First-principles data

1. gas-phase reaction between Si2H6 and atomic H yielding SiH3SiH2 and H2 by abstraction: transition-state theory with Eckart tunneling on ωB97M-V//ωB97X-D3(BJ) decadic logarithm of the fraction of reactive collisions in the infinite-pressure limit at 100 °C -3.0, decadic logarithm of the fraction of reactive collisions in the infinite-pressure limit at 200 °C -2.6, decadic logarithm of the fraction of reactive collisions in the infinite-pressure limit at 300 °C -2.3, decadic logarithm of the fraction of reactive collisions in the infinite-pressure limit at 400 °C -2.1
2. non-crystalline Ta2O5 with 4.7 surface OH groups per square nanometer, reaction O-H* + Hf(OiPr)4 → O-Hf(OiPr)3* + iPrOH (Hf(OiPr)4 = tetraisopropoxohafnium), supercell area 1.27 nm², p_gas = 10 Pa: transition-state theory on rev-vdW-DF2//r²SCAN+rVV10 (remark: this method missed its lab check on sticking probabilities; an upper limit; no saddle was found; one patch of a glass that a learned potential made; the path is probably at a poor site; the slab has a lower form) log10 of the reactive sticking coefficient at 250 °C 0.0
3. non-crystalline HfO2 with 6.7 surface OH groups per square nanometer, reaction O-H* + AlMe2(OiPr) → O-AlMe2* + iPrOH (AlMe2(OiPr) = isopropoxodimethylaluminium), supercell area 1.19 nm², p_gas = 10 Pa: transition-state theory on rev-vdW-DF2//r²SCAN+rVV10 (remark: this method missed its lab check on sticking probabilities; one patch of a glass that a learned potential made) log10 of the reactive sticking coefficient at 250 °C 0.0
4. the gas-phase protolysis Ir(MeCp)(chd) + N2H4 → Ir(NH2NH)(chd) + MeCpH, MeCpH: 1-methylcyclopentadiene, chd: 1,3-cyclohexadiene: transition-state theory with Eckart tunneling on ωB97M-V//ωB97X-D3(BJ) (remark: this method missed its lab check on rates) decadic logarithm of the fraction of reactive collisions in the infinite-pressure limit at 100 °C -28.1, decadic logarithm of the fraction of reactive collisions in the infinite-pressure limit at 200 °C -23.5, decadic logarithm of the fraction of reactive collisions in the infinite-pressure limit at 300 °C -20.4, decadic logarithm of the fraction of reactive collisions in the infinite-pressure limit at 400 °C -18.2
5. gas-phase reaction MoO2Br2 + SiH3NHSiH3 → MoO(N(SiH3)2)(OH)Br2, second reactant: a molecular model of an imide bridge; surface modeled: silicon nitride: transition-state theory with Eckart tunneling on ωB97M-V//ωB97X-D3(BJ) (remark: not checked against measurements) decadic logarithm of the fraction of reactive collisions in the infinite-pressure limit at 100 °C -20.8, decadic logarithm of the fraction of reactive collisions in the infinite-pressure limit at 200 °C -17.9, decadic logarithm of the fraction of reactive collisions in the infinite-pressure limit at 300 °C -15.9, decadic logarithm of the fraction of reactive collisions in the infinite-pressure limit at 400 °C -14.5
6. non-crystalline SiO2 with 4.1 surface OH groups per square nanometer, reaction O-H* + HfCp2Me2 → O-Hf(C5H5)2Me* + CH4 (HfCp2Me2 = bis(cyclopentadienyl)dimethylhafnium) at a full inhibitor layer of bis(dimethylamino)dimethylsilane (bound by SiMe2(NMe2)2 + H* → SiC4H12N* + C2H7N; 2.1 per nm²), less one molecule per cell,, supercell area 1.45 nm², p_gas = 10 Pa: transition-state theory on r²SCAN+rVV10 (remark: not checked against measurements; one patch of a glass that a learned potential made; the reference layer relaxed to a lower form; the slab has a lower form; with estimated vibrations) log10 of the reactive sticking coefficient at 250 °C -6.1
7. amorphous WO3 with 4.1 OH per nm² (a model of tungsten's native oxide), reaction O-H* + SiMe3(NMe2) → O-SiMe3* + HNMe2 (SiMe3(NMe2) = (dimethylamino)trimethylsilane), 1.46 nm² cell, gas at 10 Pa: transition-state theory on r²SCAN+rVV10 (remark: this method missed its lab check on sticking probabilities; a higher saddle may lie on the way; a lower path may exist; no saddle was found; one patch of a glass that a learned potential made; with estimated vibrations) log10 of the reactive sticking coefficient at 250 °C 0.0
8. gas-phase oxidative addition of H2O to RhH(CO)3 to form RhH2(OH)(CO)3: transition-state theory with Eckart tunneling on ωB97M-V//ωB97X-D3(BJ) (remark: this method missed its lab check on rates; may be far slower at low pressure) decadic logarithm of the fraction of reactive collisions in the infinite-pressure limit at 100 °C -25.9, decadic logarithm of the fraction of reactive collisions in the infinite-pressure limit at 200 °C -21.4, decadic logarithm of the fraction of reactive collisions in the infinite-pressure limit at 300 °C -18.3, decadic logarithm of the fraction of reactive collisions in the infinite-pressure limit at 400 °C -16.2
9. β-Si3N4(0001) with mixed OH/NH termination (6.0 and 6.0 groups per nm², respectively), reaction O-H* + MoOF4 → O-MoOF3* + HF, supercell area 1.50 nm², p_gas = 10 Pa: transition-state theory on HSE06-D3(BJ)//r²SCAN+rVV10 (remark: r2SCAN+rVV10 missed its lab check on sticking probabilities; from a constrained structure, not a true saddle; the slab has a lower form; with estimated vibrations) log10 of the reactive sticking coefficient at 250 °C -5.7
10. gas-phase protolysis Ru(C2H5)Cp(CO)2 + HCOOH → Ru(HCOO)Cp(CO)2 + C2H6: transition-state theory with Eckart tunneling on ωB97M-V//ωB97X-D3(BJ) (remark: this method missed its lab check on rates; one step's saddle wasn't found in DFT) decadic logarithm of the fraction of reactive collisions in the infinite-pressure limit at 100 °C -19.6, decadic logarithm of the fraction of reactive collisions in the infinite-pressure limit at 200 °C -16.6, decadic logarithm of the fraction of reactive collisions in the infinite-pressure limit at 300 °C -14.7, decadic logarithm of the fraction of reactive collisions in the infinite-pressure limit at 400 °C -13.3
11. clean tungsten (110) surface, reaction MoOCl4 → MoOCl3* + Cl*, supercell area 1.13 nm², p_gas = 10 Pa: transition-state theory on rev-vdW-DF2//r²SCAN+rVV10 (remark: this method missed its lab check on sticking probabilities; an upper limit; no saddle was found) log10 of the reactive sticking coefficient at 250 °C 0.0
12. pristine (110) surface of NiAl, reaction Hf(NMe2)4 → C8H23HfN4* + H* (by C-H scission; Hf(NMe2)4 = tetrakis(dimethylamido)hafnium) at a full inhibitor layer of aniline (bound by aniline → C6H6N* + ½ H2; 4.3 per nm²), less one molecule per cell,, supercell area 0.92 nm², p_gas = 10 Pa: transition-state theory on rev-vdW-DF2//r²SCAN+rVV10 (remark: not checked against measurements; with estimated vibrations) log10 of the reactive sticking coefficient at 250 °C -18.1
13. gas-phase reaction SiCl3(CH2CH2CH3) + SiH(NH2)3 → SiHCl2(CH2CH2CH3) + SiCl(NH2)3, second reactant: a molecular model of a hydride on nitride; surface modeled: silicon nitride: transition-state theory with Eckart tunneling on ωB97M-V//ωB97X-D3(BJ) (remark: not checked against measurements) decadic logarithm of the fraction of reactive collisions in the infinite-pressure limit at 100 °C -24.3, decadic logarithm of the fraction of reactive collisions in the infinite-pressure limit at 200 °C -20.6, decadic logarithm of the fraction of reactive collisions in the infinite-pressure limit at 300 °C -18.2, decadic logarithm of the fraction of reactive collisions in the infinite-pressure limit at 400 °C -16.4
14. gas-phase reaction SiCl3(CH2CH2CH3) + cyclo[CH2SiH2CH2SiH2] → SiCl2(CH2CH2CH3)(CH2SiH2CH2SiH2Cl), second reactant: a molecular model of a carbosilane ring of two Si; surface modeled: a low-k organosilicate: transition-state theory with Eckart tunneling on ωB97M-V//ωB97X-D3(BJ) (remark: not checked against measurements) decadic logarithm of the fraction of reactive collisions in the infinite-pressure limit at 100 °C -31.0, decadic logarithm of the fraction of reactive collisions in the infinite-pressure limit at 200 °C -25.9, decadic logarithm of the fraction of reactive collisions in the infinite-pressure limit at 300 °C -22.5, decadic logarithm of the fraction of reactive collisions in the infinite-pressure limit at 400 °C -20.1
15. gas-phase oxidative addition of H2 to Pt(CH3)2(CO) to form PtH2(CH3)2(CO): transition-state theory with Eckart tunneling on ωB97M-V//ωB97X-D3(BJ) (remark: this method missed its lab check on rates; needs a change of spin, so may be far slower; may be far slower at low pressure; a path in another spin may be far faster; strong spin-orbit coupling is left out) triplet-channel log_10(reaction probability per collision) at 100 °C and p → ∞ -29.7, triplet-channel log_10(reaction probability per collision) at 200 °C and p → ∞ -24.0, triplet-channel log_10(reaction probability per collision) at 300 °C and p → ∞ -20.2, triplet-channel log_10(reaction probability per collision) at 400 °C and p → ∞ -17.6
16. gas-phase formation of MoH(O)Cl3 and Al(CH3)2Cl from MoOCl4 and AlH(CH3)2 via ligand exchange: transition-state theory with Eckart tunneling on ωB97M-V//ωB97X-D3(BJ) (remark: not checked against measurements; in ωB97M-V at 300 °C it's limited by collisions, so only an upper bound; a lower saddle may exist; overstated, as the saddle lies below the reactants) decadic logarithm of the fraction of reactive collisions in the infinite-pressure limit at 100 °C 0.0, decadic logarithm of the fraction of reactive collisions in the infinite-pressure limit at 200 °C 0.0, decadic logarithm of the fraction of reactive collisions in the infinite-pressure limit at 300 °C 0.0, decadic logarithm of the fraction of reactive collisions in the infinite-pressure limit at 400 °C 0.0
17. protolytic cleavage of a ligand from Rh(CH2CHCH2)3 by CH3CH(CH3)OH yielding Rh(CH3CH(CH3)O)(CH2CHCH2)2 and CH3CHCH2 in the gas phase: transition-state theory with Eckart tunneling on ωB97M-V//ωB97X-D3(BJ) (remark: this method missed its lab check on rates) decadic logarithm of the fraction of reactive collisions in the infinite-pressure limit at 100 °C -15.0, decadic logarithm of the fraction of reactive collisions in the infinite-pressure limit at 200 °C -13.3, decadic logarithm of the fraction of reactive collisions in the infinite-pressure limit at 300 °C -12.2, decadic logarithm of the fraction of reactive collisions in the infinite-pressure limit at 400 °C -11.4
18. gas-phase protolysis Pt(MeCp)(CH3)3 + HI → Pt(CH3)3I + MeCpH, MeCpH: 1-methylcyclopentadiene: transition-state theory with Eckart tunneling on ωB97M-V//ωB97X-D3(BJ) (remark: this method missed its lab check on rates) decadic logarithm of the fraction of reactive collisions in the infinite-pressure limit at 100 °C -14.3, decadic logarithm of the fraction of reactive collisions in the infinite-pressure limit at 200 °C -12.2, decadic logarithm of the fraction of reactive collisions in the infinite-pressure limit at 300 °C -10.9, decadic logarithm of the fraction of reactive collisions in the infinite-pressure limit at 400 °C -9.9
19. the gas-phase silylation TaBr5 + SiH2Cl2 → Ta(SiHCl2)Br4 + HBr: transition-state theory with Eckart tunneling on ωB97M-V//ωB97X-D3(BJ) (remark: not checked against measurements) decadic logarithm of the fraction of reactive collisions in the infinite-pressure limit at 100 °C -24.9, decadic logarithm of the fraction of reactive collisions in the infinite-pressure limit at 200 °C -20.7, decadic logarithm of the fraction of reactive collisions in the infinite-pressure limit at 300 °C -18.0, decadic logarithm of the fraction of reactive collisions in the infinite-pressure limit at 400 °C -16.1
20. gas-phase reaction HfCp2Cl2 + Si(NH2)3 → HfCp2Cl + SiCl(NH2)3, second reactant: a molecular model of a K centre, which is a threefold Si with an unpaired electron; surface modeled: silicon nitride: transition-state theory with Eckart tunneling on ωB97M-V//ωB97X-D3(BJ) (remark: not checked against measurements; a far lower saddle may exist; another path may be far faster; strong spin-orbit coupling is left out) decadic logarithm of the fraction of reactive collisions in the infinite-pressure limit at 100 °C -8.7, decadic logarithm of the fraction of reactive collisions in the infinite-pressure limit at 200 °C -8.2, decadic logarithm of the fraction of reactive collisions in the infinite-pressure limit at 300 °C -7.9, decadic logarithm of the fraction of reactive collisions in the infinite-pressure limit at 400 °C -7.7
21. gas-phase reaction HfCl4 + B(OH)(OSiH3)2 → Hf(OB(OSiH3)2)Cl3 + HCl, second reactant: a molecular model of boron's hydroxyl; surface modeled: silica: transition-state theory with Eckart tunneling on ωB97M-V//ωB97X-D3(BJ) (remark: not checked against measurements; another of the model's groups binds in the highest saddle, which may lie too low) decadic logarithm of the fraction of reactive collisions in the infinite-pressure limit at 100 °C -5.7, decadic logarithm of the fraction of reactive collisions in the infinite-pressure limit at 200 °C -5.8, decadic logarithm of the fraction of reactive collisions in the infinite-pressure limit at 300 °C -5.8, decadic logarithm of the fraction of reactive collisions in the infinite-pressure limit at 400 °C -5.8
22. clean ruthenium (0001) surface, reaction [C2H5S]* + HfCl4 → Cl* + [C2H5S]HfCl3 at a full inhibitor layer of diethyl disulfide (bound by Et2S2 → 2 C2H5S*; 2.5 per nm²), supercell area 1.57 nm², p_gas = 10 Pa: transition-state theory on r²SCAN+rVV10 (remark: not checked against measurements; no saddle was found; the products lie above the transition state; with estimated vibrations) log10 of the reactive sticking coefficient at 250 °C -10.3
23. gas-phase ligand exchange Ru(C2H5)Cp(CO)2 + SiCl4 → RuCpCl(CO)2 + SiCl3CH2CH3: transition-state theory with Eckart tunneling on ωB97M-V//ωB97X-D3(BJ) (remark: not checked against measurements; part of the path wasn't followed, so the barrier may be higher) decadic logarithm of the fraction of reactive collisions in the infinite-pressure limit at 100 °C -24.9, decadic logarithm of the fraction of reactive collisions in the infinite-pressure limit at 200 °C -20.9, decadic logarithm of the fraction of reactive collisions in the infinite-pressure limit at 300 °C -18.3, decadic logarithm of the fraction of reactive collisions in the infinite-pressure limit at 400 °C -16.5
24. Ga(C2H5)3 + Si2H6 → Ga(C2H5)2(SiH3) + SiH3CH2CH3 (silylation, gas phase): transition-state theory with Eckart tunneling on ωB97M-V//ωB97X-D3(BJ) (remark: not checked against measurements) decadic logarithm of the fraction of reactive collisions in the infinite-pressure limit at 100 °C -24.4, decadic logarithm of the fraction of reactive collisions in the infinite-pressure limit at 200 °C -20.5, decadic logarithm of the fraction of reactive collisions in the infinite-pressure limit at 300 °C -17.9, decadic logarithm of the fraction of reactive collisions in the infinite-pressure limit at 400 °C -16.1
25. Ti(N(CH3)2)4 + Si2H6 → Ti(N(CH3)2)3(SiH3) + SiH3N(CH3)2 (silylation, gas phase): transition-state theory with Eckart tunneling on ωB97M-V//ωB97X-D3(BJ) (remark: not checked against measurements; part of the path wasn't followed, so the barrier may be higher) decadic logarithm of the fraction of reactive collisions in the infinite-pressure limit at 100 °C -19.5, decadic logarithm of the fraction of reactive collisions in the infinite-pressure limit at 200 °C -16.9, decadic logarithm of the fraction of reactive collisions in the infinite-pressure limit at 300 °C -15.2, decadic logarithm of the fraction of reactive collisions in the infinite-pressure limit at 400 °C -13.9
26. gas-phase reaction MoO2Br2 + Si(OH)(OSiH3)3 → MoO(OSi(OSiH3)3)(OH)Br2, second reactant: a molecular model of a lone silanol; surface modeled: silica: transition-state theory with Eckart tunneling on ωB97M-V//ωB97X-D3(BJ) (remark: not checked against measurements) decadic logarithm of the fraction of reactive collisions in the infinite-pressure limit at 100 °C -16.7, decadic logarithm of the fraction of reactive collisions in the infinite-pressure limit at 200 °C -15.0, decadic logarithm of the fraction of reactive collisions in the infinite-pressure limit at 300 °C -13.9, decadic logarithm of the fraction of reactive collisions in the infinite-pressure limit at 400 °C -13.0
27. pristine (100) surface of TiN, reaction [C6H5S]* + Ru(EtCp)2 → EtCp* + [C6H5S]Ru(EtCp) (Ru(EtCp)2 = bis(ethylcyclopentadienyl)ruthenium) at a full inhibitor layer of benzenethiol (bound by PhSH → C6H5S* + ½ H2; 2.8 per nm²), less one molecule per cell,, supercell area 1.78 nm², p_gas = 10 Pa: transition-state theory on rev-vdW-DF2//r²SCAN+rVV10 (remark: not checked against measurements; a lower path may exist; from a constrained structure, not a true saddle; with estimated vibrations) log10 of the reactive sticking coefficient at 250 °C -28.3
28. gas-phase reaction Si(CH3)2(N(CH3)2)2 + SiH(OSiH3)3 → Si(CH3)2(N(CH3)2)(Si(OSiH3)3) + HN(CH3)2, second reactant: a molecular model of a hydride; surface modeled: silica: transition-state theory with Eckart tunneling on ωB97M-V//ωB97X-D3(BJ) (remark: not checked against measurements) decadic logarithm of the fraction of reactive collisions in the infinite-pressure limit at 100 °C -33.1, decadic logarithm of the fraction of reactive collisions in the infinite-pressure limit at 200 °C -27.5, decadic logarithm of the fraction of reactive collisions in the infinite-pressure limit at 300 °C -23.8, decadic logarithm of the fraction of reactive collisions in the infinite-pressure limit at 400 °C -21.3
29. gas-phase protolysis Rh(C2H4)2Cp + HCOOH → Rh(C2H4)2(HCOO) + CpH: transition-state theory with Eckart tunneling on ωB97M-V//ωB97X-D3(BJ) (remark: this method missed its lab check on rates; part of the path wasn't followed, so the barrier may be higher) decadic logarithm of the fraction of reactive collisions in the infinite-pressure limit at 100 °C -21.4, decadic logarithm of the fraction of reactive collisions in the infinite-pressure limit at 200 °C -18.3, decadic logarithm of the fraction of reactive collisions in the infinite-pressure limit at 300 °C -16.2, decadic logarithm of the fraction of reactive collisions in the infinite-pressure limit at 400 °C -14.7
30. gas-phase reaction MoOCl4 + Si(CH3)(OSiH3)3 → MoO(CH3)Cl3 + SiCl(OSiH3)3, second reactant: a molecular model of a methyl; surface modeled: a low-k organosilicate: transition-state theory with Eckart tunneling on ωB97M-V//ωB97X-D3(BJ) (remark: not checked against measurements) decadic logarithm of the fraction of reactive collisions in the infinite-pressure limit at 100 °C -29.5, decadic logarithm of the fraction of reactive collisions in the infinite-pressure limit at 200 °C -24.8, decadic logarithm of the fraction of reactive collisions in the infinite-pressure limit at 300 °C -21.7, decadic logarithm of the fraction of reactive collisions in the infinite-pressure limit at 400 °C -19.5
31. clean molybdenum (110) surface, reaction GaMe3 → GaMe2* + Me* (GaMe3 = trimethylgallium), supercell area 1.12 nm², p_gas = 10 Pa: transition-state theory on r²SCAN+rVV10 (remark: this method missed its lab check on sticking probabilities; a lower, reacted state exists; an upper limit; no saddle was found) log10 of the reactive sticking coefficient at 250 °C 0.0
32. the gas-phase ligand exchange MoCl5 + SiH2Cl2 → MoHCl4 + SiHCl3: transition-state theory with Eckart tunneling on ωB97M-V//ωB97X-D3(BJ) (ωB97X-V for some structures) (remark: not checked against measurements) decadic logarithm of the fraction of reactive collisions in the infinite-pressure limit at 100 °C -12.5, decadic logarithm of the fraction of reactive collisions in the infinite-pressure limit at 200 °C -11.2, decadic logarithm of the fraction of reactive collisions in the infinite-pressure limit at 300 °C -10.3, decadic logarithm of the fraction of reactive collisions in the infinite-pressure limit at 400 °C -9.6